{"compound": "Sc3RuCo2Sn3", "space_group": "P-62m", "system": "(10-10) surface, t_film = 6.4 Å", "method": "vdW-DF2", "D(E) averaged from about 0.2 eV below to about 0.2 eV above EF [states/eV per atom]": 0.934, "largest on-site spin moment [Bohr magnetons]": 0.001}
{"compound": "Zn2GeSe4", "space_group": "I-42d", "method": "r2SCAN", "reciprocal of the direction-averaged inverse hole effective mass [m₀]": 1.628}
{"compound": "V8Ru", "space_group": "I4/mmm", "method": "r2SCAN", "D(E) averaged from about 0.2 eV below to about 0.2 eV above EF [states/eV per atom]": 1.201}
{"compound": "ZrSn3O8", "space_group": "I-42m", "method": "MACE-MPA-0 (machine-learned potential)", "mean atomic volume [Å³/atom]": 11.9}
{"compound": "ScHfAg4", "space_group": "P4/mmm", "system": "(101) surface, t_film = 13.0 Å", "method": "LDA", "remark": "doubtful: it includes the strain energy of another functional's geometry", "surface energy σ [J m⁻²]": 2.01}
{"compound": "B4NP2As", "space_group": "Cm", "system": "Zn substituting for B (next to 3 As and 1 P), 1 in 16", "method": "r2SCAN", "substitutional energy [eV]": 2.39}
{"compound": "Sc3Cu2Zn", "space_group": "P4/mmm", "system": "Pd substituting for Cu, 25% Pd", "method": "AM05", "D(E) averaged from about 0.4 eV below to about 0.4 eV above EF [states/eV per atom]": 0.826}
{"compound": "CoPtCu2", "space_group": "I4/mmm", "system": "(100) surface, t_film = 5.5 Å", "method": "r2SCAN", "D(E) averaged from about 0.2 eV below to about 0.2 eV above EF [states/eV per atom]": 0.508, "near-EF spin polarization [%]": -40.76, "largest on-site spin moment [Bohr magnetons]": 2.181}
{"compound": "Mn8N", "space_group": "Fm-3m", "method": "PBEsol", "remark": "doubtful", "incompressibility [GPa]": 234}
{"compound": "HfVS2Se2", "space_group": "Cm", "system": "2D sheet, 2 layers thick", "method": "r2SCAN+D3(BJ)", "cleavage energy Ecl [J m⁻²]": 0.39}
{"compound": "As2SSe2", "space_group": "C2/m", "method": "PBE0", "strong optical absorption onset E_onset at 10 μm⁻¹ [eV]": 1.826, "spectral reflectance at 589 nm [%]": 53.51, "index of refraction at 589 nm": 6.242, "imaginary refractive index (589 nm)": 1.120, "index of refraction at 193 nm": 0.517, "imaginary refractive index (193 nm)": 2.512, "measured": "As2SSe2 (amorphous): refractive index = 2.7 (at 1550 nm)"}
{"compound": "Sb2Se2Te", "space_group": "R3m", "method": "r2SCAN+rVV10", "calculated largest gap near EF [eV]": 0.580, "calculated energy gap between occupied and unoccupied states [eV]": 0.580}
{"compound": "Cd3Zn2SeTe4", "space_group": "R3m", "system": "(11-20) surface, t_film = 6.6 Å", "method": "PBEsol", "surface energy σ [J m⁻²]": 0.30}
{"compound": "BaScAu", "space_group": "P4/nmm", "method": "PET-OMAD-S (machine-learned potential)", "minimum optical phonon frequency ω_min at the Γ point (imaginary modes negative) [cm-1]": 46.61}
{"compound": "Mn2Co3Al", "space_group": "Cmmm", "system": "(010) surface, t_film = 11.9 Å", "method": "r2SCAN", "total magnetic moment per atom [μB per atom]": 1.63}
{"compound": "V3C", "space_group": "Pmmn", "system": "(100) surface, 6.2 Å film", "method": "PET-OMat-S (machine-learned potential)", "surface energy σ [J m⁻²]": 2.44}